lone Cu adatom on Cu(100) precovered with 0.25 ML of I by transition-state theory on r2SCAN+rVV10 (remark: not checked against measurements; the added element's arrangement is assumed) → per-path rate constant for hopping in the lowest-barrier direction at 25 °C 22000 s⁻¹, per-path rate constant for hopping in the lowest-barrier direction at 100 °C 960000 s⁻¹, per-path rate constant for hopping in the lowest-barrier direction at 250 °C 7.1e+07 s⁻¹, per-path rate constant for hopping in the lowest-barrier direction at 400 °C 7.7e+08 s⁻¹
reaction IrCl₂Br₂(g) → IrClBr₂(g) + Cl(g) by PBE0-D3(BJ)//ωB97X-D3(BJ) (remark: not checked against measurements; a ground state's spin is unsure) → D_0 2.29 eV
rutile TiO₂ codoped with 1 La_Ti and 1 F_O per 16 f.u., energetically preferred among the configurations studied, no residual stress, space group No. 8 (Cm), a ≤ b (ideal rutile host axes), monodomain at 0 K with strain held fixed by r2SCAN+rVV10 with PBEsol's Born charges and ε∞ (remark: this method missed its lab check; the rutile cell is partly reconstructed; the rutile cell can't hold a distortion that may lower it; the cell is polar, so this may be a frozen ferroelectric's response; undoped rutile TiO2 comes out much too soft) → secant permittivity along b between ±1 MV/cm 104, induced dipole moment per unit volume along b at 1 MV/cm (dielectrically stiffer sense) 9.12 μC cm⁻², b-axis energy storage density (ESD) at 1 MV/cm in the stiffer sense 4.02 J/cm³, induced polarization along b at 1 MV/cm for the field polarity with the larger response 9.18 μC cm⁻², energy-storage density W at E = 1 MV/cm (E ∥ b, softer polarity) 4.07 J/cm³
bare RuAl(110), C atom (in C6H15O3Si; bonded to 3 H and C; one of 3 alike) of reacted Si(OEt)4 (split into C6H15O3Si (on Al and Ru) and C2H5O (on Al and Ru)), coverage 1.00 per nm² by PBEsol ΔSCF on r2SCAN+rVV10 geometries (remark: its lab check passed, but had no case like this; other products may be lower) → C 1s core-level binding energy relative to EF (calibrated against one experimental peak) 284.87 eV
the reaction Ta(NH2)F* → Ta(NH)F* + H* on N-terminated ε-TaN(10-11) by RPBE//rev-vdW-DF2 → activation energy (Ea) relative to the adsorbed reactant state 0.95 eV
single-silanol-terminated (101) surface of α-cristobalite SiO₂ with a hydroxyl density of 4.9 nm⁻², etch step (*O)3Si(CF3) + HF(g) + H2O(g) → (*O)2SiF(CF3) + *OH + H2O(g) (HF breaking the Si-O back bond, with H2O as the proton's relay), supercell cross-section 1.63 nm² by RPBE//r2SCAN+rVV10 (remark: r2SCAN+rVV10 missed its lab check on barriers; a lower path may exist; the product is barely a minimum; the saddle may be that of another motion) → backward barrier from the surface-bound products 0.02 eV
gas-phase reaction Ti(OMe)3(OiPr) → Ti(OMe)3 + OiPr by ωB97M-V//PBE0-D3(BJ) (remark: not checked against measurements; unsure, as CCSD(T) disagrees) → bond dissociation enthalpy (BDE) at 298 K 382.2 kJ mol⁻¹, Gibbs free energy of reaction at 298 K and 1 bar 320 kJ mol⁻¹, Gibbs free energy of reaction at 500 K and 1 bar 275 kJ mol⁻¹, Gibbs free energy of reaction at 700 K and 1 bar 229 kJ mol⁻¹
reaction iPr-amd* + HI* → HiPr-amd* + I* on Co(0001), HiPr-amd: N,N'-diisopropylacetamidine, iPr-amd: N,N'-diisopropylacetamidinate by RPBE//rev-vdW-DF2 (remark: not checked against measurements) → energy change of the surface reaction, each species adsorbed on its own -1.43 eV
N atom with a dangling bond and two back bonds to Si near the boundary between nitridated SiO₂ and the (110) Si substrate, 0.3 Å into the amorphous SiO2 from interface 2, total charge 0, reaction: N• + H2 → N-H + H by HSE06 (remark: one path at one site in one model; the released atom ends up bonded, not free; not checked against measurements) → activation barrier in the forward direction 0.55 eV, back-reaction barrier, Eb,rev 1.64 eV, reaction energy (negative = exothermic) -1.09 eV
MgCl(NH₂) → MgCl + NH₂ (gas phase) by CCSD(T)//ωB97X-D3(BJ) (remark: not checked against measurements) → D_0 3.59 eV
amorphous form of InGaZnO₄, Zn atom (bonded to 4 O at 1.91 to 2.06 Å), no defects, quench #1 by HSE06 on r2SCAN geometries (remark: such values missed their lab check; a learned potential made the glass) → ⁶⁷Zn NMR quadrupolar coupling parameter C_Q 23.5 MHz
C (Fd-3m), vacancy of C next to interstitial H, charge -1, C3v symmetry, local vibrational mode: the highest of 2, mainly a stretch of C-H by r2SCAN → kinetic energy distribution (KED) fraction for the H atom in the defect 0.93, fraction of the mode's kinetic energy on a C atom 1.07 Å from the defect's H atom 0.07, displacement angle θ relative to ⟨111⟩ (defect H) 0 degrees
H_i near the SiO₂/Si₀.₅Ge₀.₅(001) interface, Si₀.₅Ge₀.₅ strained to Si, 8.4 Å deep in Si₀.₅Ge₀.₅ (interface 1), coordination 1 Ge + 1 Si in charge state +1, 1 Si in charge state -1 by TASK (remark: one site in one model; shallow levels aren't counted) → stable charge state q at EF = EV (Si₀.₅Ge₀.₅) 1 e, equilibrium charge state with EF at the conduction band edge of Si₀.₅Ge₀.₅ -1 e
Si2N2O (Cmc21), Fe on Si's site, charge +1, spin 3/2, about C1 symmetry, nucleus: N with 2 Si at 1.75 to 1.76 Å and 1 Fe at 1.79 Å, 1.79 Å from the atom with the most spin by HSE06 (remark: the ground state is unsure) → spin-up minus spin-down p occupation in the atom's PAW sphere -0.032 electrons
the gas-phase dissociation Rh(CO)(CNMe) → Rh(CNMe) + CO, CNMe: methyl isocyanide by CCSD(T)//ωB97X-D3(BJ) (remark: not checked against measurements) → D_0 1.84 eV
loss of SiH₃O from gas-phase ZnCl(OSiH₃)⁺ to form ZnCl⁺ by ωB97M-V//ωB97X-D3(BJ) (remark: not checked against measurements) → fragmentation energy at 0 K 2.89 eV
an isolated pair of neutral As and Br atoms, lowest electronic state found, relative to the separate atoms by scalar-relativistic ωB97M-V (remark: not checked against measurements) → potential energy of interaction with the atoms 0.6 Å apart 1052.2 eV, potential energy of interaction with the atoms 0.7 Å apart 583.1 eV, potential energy of interaction with the atoms 0.8 Å apart 340.1 eV, potential energy of interaction with the atoms 0.9 Å apart 210.2 eV, potential energy of interaction with the atoms 1 Å apart 135.3 eV, potential energy of interaction with the atoms 1.1 Å apart 88.81 eV
wurtzite-structure AlN with 33.3% of its cation sites occupied by Lu, (0001) film, +2% biaxial strain, one Al₃₂Lu₁₆N₄₈ SQS, single-domain by PBEsol (remark: not checked against measurements) → piezoelectric modulus e33 2.85 C m⁻², piezoelectric modulus e31 -0.73 C m⁻², piezoelectric modulus e15 -0.18 C m⁻², effective piezoelectric stress coefficient e31,f of a clamped film -2.68 C m⁻²
wurtzite zinc oxide (P6₃mc), point defect v_O, charge 0, atom: Zn with 3 O at 2.00 Å, 1.7 Å from the defect by HSE06 ΔSCF on r2SCAN geometries (remark: such values missed their lab check, which had only other elements) → Zn 2p core-level shift relative to the perfect crystal 0.41 eV
gas-phase reaction Al(OiPr)3 + H2S → Al(OiPr)2(SH) + iPrOH by transition-state theory on ωB97M-V//PBE0-D3(BJ) (remark: not checked against measurements; the saddle lies below the separated products; the reactants first form a complex; the barrier from the reactants' complex may be much higher) → lg(k′/s⁻¹) at 200 °C and 100 Pa coreactant partial pressure, pseudo-first-order 4.3, lg(k′/s⁻¹) at 300 °C and 100 Pa coreactant partial pressure, pseudo-first-order 3.9, lg(k′/s⁻¹) at 400 °C and 100 Pa coreactant partial pressure, pseudo-first-order 3.7
amorphous Al2O3 with 7.2 F per nm², O atom (bonded to H and C, and to Al of the surface) of intact adsorbed iPrOH, coverage 0.90 per nm² by r2SCAN on r2SCAN+rVV10 geometries (remark: one small patch, and a learned potential made the glass; the surface is metastable, as it has a lower form) → ground-state Bader charge of O -1.29 e, Q_Bader of O (final state, incl. core-hole charge) -0.93 e, ΔN_Bader of the adsorbate (core-hole state minus ground state, overestimates charge transfer) 0.10
free-standing (101) slab of tetragonal (P42/nmc) ZrO₂ with 5 cation layers, indices for (a, b, c) = (3.6, 3.6, 5.2) Å, 1 HCl(ads) per 45 Å² on each side by one-shot HSE06 on r2SCAN+rVV10 orbitals and geometries (remark: not checked against measurements) → surface energy (mean of both faces, relative to the crystal and free HCl at 0 K) 0.50 J/m^2, excess energy over the bulk monoclinic (P21/c) polymorph and free HCl molecules at 0 K 238.1 meV per cation, parent-crystal ΔE vs. bulk monoclinic (P21/c) 96.6 meV per cation, ΔE_ads per HCl vs. the bare slab (exothermic if negative) -1.876 eV
wurtzite aluminum nitride, point defect Ge_Al, charge 0, spin 1/2, about Cs symmetry, nucleus: N with 3 Al at 1.86 to 1.90 Å and 1 Ge at 1.99 Å, 1.99 Å from the atom with the most spin, mean of 2 alike by PBEsol on HSE06 geometries (remark: this charge is never the stable one) → a_iso(¹⁴N) 74.0 MHz, nitrogen-14 anisotropic hyperfine parameter (A∥ − a)/2 5.68 MHz, ¹⁴N nuclear quadrupole coupling constant 1.51 MHz, atomic spin population (Voronoi partitioning) 0.135 electrons
4H-silicon carbide, B_C-B_C associate, 4H polytype, charge +1, spin 1/2, on the quasi-cubic site of C and the quasi-cubic site of C, about C1 symmetry, nucleus: B with 4 Si at 1.94 to 2.12 Å, part of the defect and with the most spin by DD-PBE0 on HSE06 geometries (remark: probably depends on the cell's size) → isotropic component of the boron-11 hyperfine interaction 6.94 MHz, dipolar hyperfine coupling T of ¹¹B (A∥ = a_iso + 2T) 9.45 MHz, ¹¹B quadrupolar coupling constant CQ 2.62 MHz, atomic spin population (Voronoi partitioning) 0.124 electrons
Cu₂O(100) with 5.6 bridging OH/nm² (model of native copper oxide), tetrakis(dimethylamido)hafnium adsorbed on a full inhibitor layer of aniline (bound by aniline + OH* → C6H6N* + H2O; 4.2 per nm²), less one molecule per cell,, simulation cell cross-section 1.43 nm² by HSE06-D3(BJ)//r2SCAN+rVV10 (remark: not checked against measurements) → adsorption energy of the intact molecule, negative when bound -1.01 eV
Rh₃Te₂ (Cmcm), after r2SCAN structural relaxation, unit cell with a < c < b by PBEsol + Boltzmann transport with a constant relaxation time (remark: the same calculation in r2SCAN missed its lab check on Hall coefficients for a constant mean free path; the mean Hall coefficient's sign depends on the scattering that is assumed; so anisotropic that a polycrystal's value can lie far from the mean) → ordinary RH at 295 K (H ∥ a, low-field limit, negative if electron-like) -4.32 ×10⁻¹⁰ m³/C, ordinary RH at 295 K (H ∥ b, low-field limit, negative if electron-like) 3.51 ×10⁻¹⁰ m³/C, low-field ordinary Hall coefficient RH at 295 K for B ∥ c 1.86 ×10⁻¹⁰ m³/C, orientationally averaged weak-field ordinary Hall coefficient at 295 K 0.349 ×10⁻¹⁰ m³/C
gaseous HfF2(OH)⁻, singlet, anion of: difluoro(hydroxo)hafnium by ωB97X-D3(BJ) → Hf Hirshfeld charge 0.05 e, per-atom F Hirshfeld charge -0.35 e, net Hirshfeld charge of the hydroxide ligand -0.35 e
the reaction Ta(N(CH3)2)5(g) + 3 Al(CH3)3(g) + 2 H2(g) → Al3Ta(s) + 5 CH3NCH2(g) + 9 CH4(g) by rev-vdW-DF2 (remark: this method missed its lab check, putting depositions too far uphill) → reaction energy without zero-point or thermal corrections -0.27 eV, Gibbs reaction energy at 200 °C, all gases at 1 bar each -5.09 eV, Gibbs reaction energy at 300 °C, all gases at 1 bar each -6.07 eV, Gibbs reaction energy at 400 °C, all gases at 1 bar each -7.02 eV
hydrogenated amorphous silicon carbonitride (SiCN:H) with 39% H (modelled as Si36N22C28H54), reaction Si-C + H2 → Si-H + H-C of one molecule with one Si-C bond, at one 1.92 Å bond picked as typical, with the attacked Si bonded to 2 N and 2 C, and the leaving C to 4 Si at angles of 98°, 106° and 108° to the bond, before the molecule comes by r2SCAN+rVV10 (remark: the glass is a bond-switching model) → QTAIM charge of the attacked Si center 2.91 e, partial charge (Bader) on the leaving C -2.71 e
pristine W(110), HfCl4 adsorbed on a full inhibitor layer of (dimethylamino)dimethyl(octyl)silane (bound by SiMe2(nOct)(NMe2) → SiC11H26N* + CH3*; 1.3 per nm²), simulation cell cross-section 1.48 nm² by r2SCAN+rVV10 (remark: it binds more strongly between the inhibitors) → shortest distance from the molecule's Hf to an inhibitor's H 2.55 angstrom, precursor Hf height relative to the top of the undisturbed layer (highest heavy atom) -0.5 angstrom, Bader net charge of the adsorbate -0.03 e
the gas-phase dissociation YH(OEt)2 → YH(OEt) + OEt by r2SCAN-D4//ωB97X-D3(BJ) (remark: not checked against measurements; a structure keeps a stray imaginary mode) → D_0 4.65 eV
MgO with a hydroxylated (111) face carrying bridging OH at an areal density of 13.1 nm⁻², Cl atom (bonded to Si; accepting 2 H bonds from O; one of 2 alike) of intact adsorbed SiCl4, surface concentration Γ = 1.09 nm⁻² by PBEsol ΔSCF on r2SCAN+rVV10 geometries (remark: not checked against measurements; a bond of the surface opens) → ΔEB(Cl 2p3/2) relative to Si-bonded Cl in SiCl₄ gas -5.17 eV